Calculated properties

| Crystal | Space group | Case | Method | Remark | Result |
|---|---|---|---|---|---|
| NH adsorbed on the hydroxylated monoclinic ZrO2 (-111) surface (4.5 bridging OH/nm²) | - | intact molecule, surface coverage 0.75 nm^-2 | HSE06-D3//r²SCAN+rVV10 | not checked against measurements | energy of adsorption, negative when adsorption is favorable -2.18 eV |
| fully strained In0.5Al0.5As on (001) In0.5Ga0.5As | - | mean line of the regular In atoms inside the In0.5Ga0.5As in a stack | PBEsol ΔSCF on HSE06 geometries | one small model of the interface; the alloy is an ordered stand-in | In 3d ΔBE, solid (vs. In0.5Ga0.5As VBM) minus InCl3 gas (vs. vacuum level) -9.03 eV |
| polar orthorhombic (Pca21) HfO2 | - | (011) film at -2% biaxial strain, uniform polarization reversal through the tetragonal structure | r2SCAN | the same calculation in r2SCAN+rVV10 missed its lab check; real films switch at far lower fields | intrinsic coercive field from the maximum slope of the switching path, forward 18.5 MV/cm; homogeneous-switching coercive field from the path's steepest slope, backward 18.4 MV/cm |
| alpha-Al2O3 | R-3c, no. 167 | missing Al atom, net spin moment: 3 μB for charge 0, 2 μB for charge -1 | HSE06 + one-dimensional multiphonon theory | the spin is unsure; the carrier changes its orbital on the way; from an extrapolated curve; other routes probably dominate; such values missed their lab check badly, and real capture can be far faster | direct multiphonon hole capture cross-section at 300 K, charge state -1 3.8e-16 cm²; direct multiphonon hole capture cross-section at 150 K, charge state -1 7.4e-16 cm²; direct multiphonon hole capture cross-section at 450 K, charge state -1 2.7e-16 cm²; direct multiphonon hole capture coefficient at 300 K for the defect in charge state -1 3.1e-09 cm³/s; apparent activation energy E_σ for hole capture at charge -1, from the cross-section near 300 K -0.02 eV |
| 3C-SiC | F-43m, no. 216 | Co-for-Si substitution, ground-state structure at each charge state q | HSE06 | the spin is unsure; not checked against measurements | (1-/0) charge transition level above the VBM 1.31 eV; pressure coefficient of ε(0/-1) − E_V 16 meV/GPa; d(E_C − E_T)/dp, 0/-1 level -19 meV/GPa |
| Mo((CH3)3CN)2Cl2/O3 thermal ALD process for Mo on Mo(110) | - | doses: 10 Pa for 2 s then 100 Pa for 10 s, with 5 s purges | a mean-field microkinetic model on RPBE//rev-vdW-DF2 (worse than guessing on published processes) | this model missed its lab check; the model has no sink for the precursor's carbon, so any that stays limits growth; saturation is unsure, as dense layers rebuild the surface; no growth of Mo, with solid Mo4O11 favoured; that may be false, as this functional puts deposition too far uphill | net growth per cycle (GPC) of Mo at 300 °C 0.00 atoms/nm²; net growth per cycle (GPC) of Mo at 400 °C 0.00 atoms/nm² |
| reaction Al(C2H5)3* → Al(C2H5)2* + C2H5* on Al-terminated θ-CuAl2(001) precovered with 2.2 dmap per nm² | - | 1.83 nm² cell, dmap: 1-dimethylamino-2-propoxide | harmonic transition-state theory on optB88-vdW//rev-vdW-DF2 | the same calculation in rev-vdW-DF2 missed its lab check on clean surfaces' barriers; the layer rearranges into a higher form than its reference, and a lower one may exist; may be too fast, as any rise to the separated fragments isn't counted | common logarithm of the reaction probability per surface collision from the gas phase at 300 °C, layer blocking not included -4.9 |
| CH3C(CH)O + O → CH3C(C)O + OH reaction with all species adsorbed on Ru(10-15) | - | - | harmonic transition-state theory on optB88-vdW//rev-vdW-DF2 | the same calculation in rev-vdW-DF2 missed its lab check on barriers | 200 °C forward rate constant per site at unit coverages, log10(k/s⁻¹) 0.8; 300 °C forward rate constant per site at unit coverages, log10(k/s⁻¹) 3.0; 400 °C forward rate constant per site at unit coverages, log10(k/s⁻¹) 4.6; log10(k_rev/s⁻¹) at 300 °C, per site at unit coverages -0.7 |
| Si(100)-2×1 with the dangling bond of every dimer atom saturated by one Cl | - | etch step (*Si)2(*SiCl)Si• + CH2F2(g) → (*Si)2(*SiCl)SiF + CH2F(g) (the dangling bond taking F from CH2F2), A_cell = 1.18 nm² | transition-state theory on RPBE//r²SCAN+rVV10 | r2SCAN+rVV10 missed its lab check on barriers; semilocal DFT tends to lower or remove radicals' barriers | log10 of the reaction rate per free site in s⁻¹ from the gas phase at 1 Torr and 25 °C -11.5; log10 of the reaction rate per free site in s⁻¹ from the gas phase at 1 Torr and 250 °C -5.1; log10 of the reaction rate per free site in s⁻¹ from the gas phase at 1 Torr and 600 °C -1.5 |
| α-cristobalite SiO2(101) with 4.9 single silanols per nm² | - | reaction O-SiPh(OMe)2* + H2O → O-SiPh(OH)(OMe)* + MeOH (co-reactant's ligand exchange; following O-H* + SiPh(OMe)3 → O-SiPh(OMe)2* + MeOH; the grafted Si is bonded to one O of the surface), 1.63 nm² cell | r²SCAN+rVV10 | - | q_Bader of the reacting Si atom at the TS 3.24 e |
| β-Si3N4(0001) with 6.0 NH2 and 6.0 NH per nm² | - | intact adsorbed GaEt3, coverage 0.67 per nm² | r²SCAN on r²SCAN+rVV10 geometries | - | adsorption-induced vacuum level shift ΔE_vac (relative to the surface without adsorbate) 0.88 eV |
| HfZrO4 | Pc | vacancy of Hf, polar orthorhombic phase, Hf and Zr in alternate (001) planes, charge -1, spin 1/2, about C1 symmetry, nucleus: Zr with 7 O at 2.04 to 2.29 Å, 5.12 Å from the atom with the most spin | DD-PBE0 on HSE06 geometries | the state is in doubt; the sign means little, as η is near 1 | C_Q(⁹¹Zr) 27.4 MHz |
| amorphous MoO3 slab with a surface OH density of 4.1 per nm², modeling the native oxide on molybdenum | - | MoO2Cl2 adsorbed on a full inhibitor layer of (dimethylamino)trimethylsilane (bound by SiMe3(NMe2) + H* → SiC3H9* + C2H7N; 2.7 per nm²), surface cell area 1.46 nm², p = 10 Pa | transition-state theory on HSE06-D3(BJ)//r²SCAN+rVV10 | not checked against measurements; a surface atom is drawn up, over an unknown barrier; one patch of a glass that a learned potential made; with estimated vibrations | log₁₀ of the equilibrium fractional surface coverage of the undissociated molecule at 400 °C, reactions excluded -10.8 |
| interfacial Mg in the Ru(0001)/β-Si3N4(0001) coincidence-lattice supercell | - | solute on the most compressed Ru site, one per 1.58 nm², 25:3 cell match, 30° rotation, Si3N4 strain 2.6% and 2.6% | r2SCAN | not checked against measurements; an idealized interface, with no sites tried inside the Si3N4 | impurity segregation energy with respect to the substitutional position in bulk Ru (negative = attractive) -0.59 eV |
| aqueous species V(OH)(H2O)5⁺ | - | oct., spin mult. 4 | B3LYP-D4/C-PCM with 12 explicit outer waters | - | average vanadium–hydroxide bond distance 2.116 Å; average V–O_w bond distance 2.191 Å; average number of hydrogen bonds donated to outer-sphere water molecules 10.3; average hydrogen-bond number ⟨N_HB⟩ (donor: outer waters, acceptor: solute) 6 |
| gaseous GeHI3 | - | name: triiodogermane | B2GP-PLYP-D3(BJ)//ωB97X-D3(BJ) | not checked against measurements | first adiabatic ionization energy (cation relaxes to a rearranged structure) 9.09 eV; adiabatic electron affinity EA_ad 2.05 eV |
| Pca2₁ Hf0.5Zr0.5O2 with 6.25% Ce on the cation sites | - | (111) film, +2% biaxial strain, one Hf15Zr15Ce2O64 SQS, lowest-barrier unconstrained switching path found, 32 f.u. | HSE06 on r²SCAN+rVV10 geometries | the saddle is unconfirmed | calculated bandgap (at the transition state) 3.97 eV |
| formation of cyclo[C(CH2)CCHCHCH]* and H* from cyclo[C(CH2)CHCHCHCH]* on the Si termination of PtSi(011) (lattice constants b < a < c) | - | - | r²SCAN+rVV10//rev-vdW-DF2 | not checked against measurements | reaction energy with each species adsorbed separately 0.41 eV |
| As2Se3 | C2/m, no. 12 | P-for-As substitution, Wyckoff position 4i, 3-fold coordinated by Se, average bond length 2.47 Å | r²SCAN+rVV10 with HSE06 band edges | a charge may not be stable; the carriers may be the host's own; a further charge may be stable; this method missed its lab check | lowest stable charge state -4 e |
| Cd-doped m-Hf0.5Zr0.5O2 (P21/c), 9.38 cat% Cd, with 4.69% compensating O vacancies | - | 0 GPa, Zr15Hf14Cd3O61 quasirandom supercell, single configuration | LDA | not checked against measurements | one third of the trace of the optical dielectric tensor 5.05 |
| gaseous SnOCl | - | name: chlorooxotin | ωB97X-D3(BJ) | - | R_Sn–O 1.986 Å; R_Sn–Cl 2.346 Å; Cl–Sn–O valence angle 93 deg |
| gas-phase reaction SnBr4 → SnBr3 + Br | - | - | a collision-limit estimate on ωB97M(2)//PBE0-D3(BJ) | not checked against measurements | log10 k_∞ (s⁻¹), upper bound, 200 °C -14.7; log10 k_∞ (s⁻¹), upper bound, 300 °C -9.0; log10 k_∞ (s⁻¹), upper bound, 400 °C -5.1 |
| amorphous InGaZnO4 of low density (4.75 g/cm³) | - | O atom (bonded to 2 Ga and 1 Zn; 3.80 Å from the defect) at an O vacancy (charge +2; the missing O was bonded to 2 In, 1 Ga and 1 Zn; nearest metals Ga at 2.1 Å, In at 2.2 Å, In at 2.7 Å, Zn at 2.9 Å and Ga at 3.1 Å) | LAK on r²SCAN geometries | such values missed their lab check; a learned potential made the glass; includes a lasting rearrangement of the glass | ¹⁷O quadrupole coupling C_Q (eQV_zz/h) 5.06 MHz |
| (Ca, Zr)-codoped w-AlN with Ca on 8.33% and Zr on 8.33% of cation sites | - | (0001) growth plane, -1% biaxial strain, one quasi-random Al40Ca4Zr4N48 simulation cell, free of domain walls | PBEsol | not checked against measurements | piezoelectric tensor component e33 1.59 C m⁻²; piezoelectric tensor component e31 -0.73 C m⁻²; piezoelectric tensor component e15 -0.45 C m⁻²; e31,f piezoelectric coefficient of a substrate-clamped film -1.38 C m⁻² |
| the reaction N(CH3)2* + HI* → HN(CH3)2* + I* on W(110) | - | - | harmonic transition-state theory on optB88-vdW//rev-vdW-DF2 | the same calculation in rev-vdW-DF2 missed its lab check on barriers | 200 °C forward rate constant per site at unit coverages, log10(k/s⁻¹) 8.7; 300 °C forward rate constant per site at unit coverages, log10(k/s⁻¹) 9.5; 400 °C forward rate constant per site at unit coverages, log10(k/s⁻¹) 10.1; log10(k_rev/s⁻¹) at 300 °C, per site at unit coverages -3.4 |
| gas-phase dissociative ionization e⁻ + SnEt2Cl2 → SnEt2Cl + Cl⁺ + 2 e⁻ | - | - | PBE0-D3(BJ)//ωB97X-D3(BJ) | not checked against measurements | thermochemical threshold at 0 K 16.99 eV |
| gas-phase dissociation SiBr(OMe)⁻ → Si(OMe) + Br⁻ | - | - | ωB97M-V//ωB97X-D3(BJ) | not checked against measurements | 0 K dissociation energy 1.23 eV |
| (111)-oriented TiN terminated by a full monolayer of NH instead of the next plane of nitrogen | - | reaction N-H* + Ru(EtCp)2 → N-Ru(EtCp)* + EtCpH (Ru(EtCp)2 = bis(ethylcyclopentadienyl)ruthenium), in-plane cell area 0.93 nm² | rev-vdW-DF2//r²SCAN+rVV10 | not checked against measurements | ΔE_r for non-interacting reactants going to non-interacting products 0.70 eV |
| SiH3(NiPr2) adsorption complex on clean Pt(111) | - | coverage 0.94 per nm², reacted: split into SiC6H14N (on Pt) and 3 × H (on Pt), 3 Si-H bonds opened | rev-vdW-DF2 | the same calculation in r2SCAN+rVV10 missed its lab check; other products may be lower | reactive adsorption energy from the gas (negative if exothermic) -4.35 eV |
| perovskite CaTiO3 | - | (001) film at +3% biaxial strain, space group Pmn21, pseudocubic axes a ≤ b | LDA | not checked against measurements | a 3.880 Å; b lattice parameter 3.880 Å; c lattice parameter 3.695 Å; cell volume per formula unit 55.63 Å^3; mean angle subtended at a shared anion by adjacent octahedral cations 153.0 deg |
| wurtzite ZnO | P63mc, no. 186 | N–Zn defect pair (N_O–Zn_i), charge +1, atom: Zn with 4 O at 1.92 to 2.32 Å, 1 N at 2.03 Å and 5 Zn at 2.42 to 2.72 Å, part of the defect | HSE06 ΔSCF on r²SCAN geometries | such values missed their lab check, which had only other elements | Zn 2p BE shift vs. pristine crystal 1.38 eV |
| the Σ3 (11-1)/(-1-15)[1-10] asymmetric tilt grain boundary in fcc Rh | - | - | PBEsol | the same calculation in r2SCAN missed its lab check | E_GB 1.400 J/m2 |